4H-SiC, point defect Be_C, 4H polytype, charge +3, spin 1/2, on the quasi-cubic site of C, about C1 symmetry, nucleus: Si with 4 C at 1.87 to 1.89 Å, 3.07 Å from the atom with the most spin; r2SCAN on HSE06 geometries; Voronoi atomic spin population ρ: 0.006 electrons
monoclinic HfO2 (P2_1/c), v_O-S_O complex, charge -1, spin 1/2, on the O site with 3 Hf at a mean 2.08 Å and the O site with 3 Hf at a mean 2.08 Å, about C1 symmetry, nucleus: Hf with 6 O at 2.04 to 2.31 Å and 1 S at 2.40 Å, 4.46 Å from the atom with the most spin; HSE06 (remark: this charge is never the stable one); Voronoi atomic spin population ρ: 0.016 electrons; s-projected spin magnetization within the atom's PAW sphere: 0.001 electrons; p-projected spin magnetization within the atom's PAW sphere: 0.001 electrons; N_d↑ − N_d↓ in the atom's PAW sphere: 0.010 electrons
Si-I, Sn_Si-S_Si complex, charge +1, spin 1/2, about C3v symmetry, nucleus: Si with 4 Si at 2.35 to 2.37 Å, 3.76 Å from the atom with the most spin, mean of 6 alike; PBEsol on HSE06 geometries (remark: probably depends on the cell's size); Voronoi atomic spin population ρ: 0.012 electrons